* hydroxylated hexagonal La2O3(0001), with 10.0 OH per nm², band of the O-H stretch of OH bonded to three La (3 modes per cell) at the reacting site before the step O-H* + HfCl4 → O-HfCl3* + HCl, 1.2 nm² cell: PBEsol (remark: such values missed their lab check in r2SCAN+rVV10; one of several forms of this termination) intensity-weighted band center in the harmonic approximation 3717 1/cm
* gas-phase oxidative addition WCp2 + HBr → WHCp2Br: ωB97M-V//ωB97X-D3(BJ) Eckart tunneling coefficient of the highest-lying TS along the singlet reaction path at 100 °C 1.3, Eckart tunneling coefficient of the highest-lying TS along the singlet reaction path at 200 °C 1.2, Eckart tunneling coefficient of the highest-lying TS along the singlet reaction path at 300 °C 1.1, Eckart tunneling coefficient of the highest-lying TS along the singlet reaction path at 400 °C 1.1